hybrid DFT (HSE06) run on (010) La2PtSi2 surface (C2/m, monoclinic), 4.3 Å thick film finished: calculated band gap = 0.00 eV
PBEsol+DMFT run on (0001) FeCo4 surface (R-3m, rhombohedral), 8.0 Å thick film finished: largest lasting moment of a d shell in the paramagnet = 2.193 μB, largest instantaneous moment of a d shell = 2.561 μB
hybrid DFT (HSE06) run on YSc2In3N6 (Pmmm), S substituting for N (next to 4 In and 2 Sc), 1 in 24 finished: calculated widest gap near the Fermi level = 0.961 eV, calculated gap between filled and empty levels = 0.000 eV
DFT (r2SCAN) run on SnGe12Si (R3m) finished: lattice constant a = 4.047 Å, lattice constant c = 69.44 Å